Calculated properties

hybrid DFT (HSE06) gives a vacancy–B defect pair (V_N–B_N) in hexagonal boron nitride (at the measured lattice, charge 0, spin 1/2, about Cs symmetry, nucleus: B with 2 N at 1.43 to 1.44 Å and 1 B at 1.58 Å, 1.58 Å from the atom with the most spin) a ¹¹B nuclear quadrupole coupling eQV_zz/h of 4.68 MHz, an EFG asymmetry parameter η of 0.62, a spin-up minus spin-down electron count in the atom's Voronoi cell of 0.052 electrons, a s-orbital spin population in the atom's PAW sphere of -0.002 electrons and a p-orbital spin population in the atom's PAW sphere of 0.013 electrons.